DFT results

Q: What does DFT (PBE) give for GeMgN2 (R3m) (biaxially strained by -1% in the (0001) plane)?
A: The lowest ω_opt(Γ) (< 0 if imaginary) is 151.5 cm⁻¹.

Q: What does PET-OMat-S (machine-learned potential) give for AsBrFe2 (R-3m)?
A: The lowest ω_opt(Γ) (< 0 if imaginary) is -70.68 cm⁻¹.

Q: What does DFT (PBE) give for N3Sc2Y (P-3m1) (biaxially strained by -0.8% in the (0001) plane)?
A: The lowest ω_opt(Γ) (< 0 if imaginary) is 145.9 cm⁻¹.

As measured, unstrained HfO4Si (phase not stated) has an electronic permittivity of 3.8.
Task: estimate the DFT (PBEsol) result for HfO4Si (P-6m2) (biaxially strained by -1% in the (10-10) plane).
Answer: lowest ω_opt(Γ) (< 0 if imaginary) -53.31 cm⁻¹, mean high-frequency relative permittivity 2.263 and polarization-averaged long-wavelength refractive index 1.504

Q: What does r2SCAN+rVV10 give for MoSe2Te2W (P3m1) (biaxially strained by +1.5% in the (0001) plane)?
A: The lowest ω_opt(Γ) (< 0 if imaginary) is 14.79 cm⁻¹.

Q: What does MACE-MPA-0 (machine-learned potential) give for GeN4Sn2 (P21/m) (+3.6% shear, axes [100] and [010])?
A: The lowest ω_opt(Γ) (< 0 if imaginary) is 68.44 cm⁻¹.

Q: What does DFT (PBEsol) give for a freestanding sheet of S2Sn?
A: The lowest ω_opt(Γ) (< 0 if imaginary) is 194.8 cm⁻¹.

Q: What does DFT (PBE) give for C2GePb (P-4m2)?
A: The lowest ω_opt(Γ) (< 0 if imaginary) is 128.2 cm⁻¹.

Task: estimate the MACE-MPA-0 (machine-learned potential) result for HfO6PbSrZr (I-4).
Answer: lowest ω_opt(Γ) (< 0 if imaginary) -85.31 cm⁻¹

Task: estimate the PET-OMAD-S (machine-learned potential) result for a freestanding sheet of Se2V.
Answer: lowest ω_opt(Γ) (< 0 if imaginary) 139.9 cm⁻¹

Q: What does Vashishta (force field) give for O2Si (P6422) (+1.6% biaxial strain parallel to (0001), zero out-of-plane strain)?
A: The lowest ω_opt(Γ) (< 0 if imaginary) is -86.54 cm⁻¹.

Task: estimate the DFT (PBE) result for O8ScTa2Y (C2).
Answer: lowest ω_opt(Γ) (< 0 if imaginary) 104.4 cm⁻¹

Task: estimate the SevenNet-l3i5 (machine-learned potential) result for AlAs4GaIn2 (P-4m2) (constrained to the In2GaAlSb4 lattice).
Answer: lowest ω_opt(Γ) (< 0 if imaginary) 47.41 cm⁻¹

Q: What does SevenNet-0 (machine-learned potential) give for Mo2NiSi4Ti (Pm) (remark: doubtful: it relaxed to a cell whose proportions differ from the given one's by over 8%)?
A: The lowest ω_opt(Γ) (< 0 if imaginary) is 92.70 cm⁻¹.

Q: What does rev-vdW-DF2 give for O3W (P4/nmm)?
A: The lowest ω_opt(Γ) (< 0 if imaginary) is -158.3 cm⁻¹.

Task: estimate the rigid-ion Morse (force field) result for BaCaTi2O6 (I-42m) (remark: doubtful).
Answer: lowest ω_opt(Γ) (< 0 if imaginary) 45.56 cm⁻¹